Computed values

Pb<sub>3</sub>Se<sub>2</sub>Te in No. 164 by HSE06 hybrid DFT → calculated smallest direct gap 0.839 eV
diamond cubic Si in No. 227 by DFT-LDA → shear modulus (Hill average) 63.22 GPa, Young's modulus (Hill average) 155.7 GPa, elastic constant C11 161.1 GPa, elastic constant C12 64.35 GPa, elastic constant C44 75.63 GPa, Poisson's ratio (Hill average) 0.231 [measured: shear modulus = 65.97 GPa (298 K, quasi-isotropic), Young's modulus = 160 GPa (298 K), C11 = 166 GPa (cubic, single crystal, 298 K), C12 = 65.23 GPa (single crystal, 298 K), C44 = 79.6 GPa (cubic, single crystal, 298 K), Poisson's ratio = 0.22 (polycrystal, polysilicon)]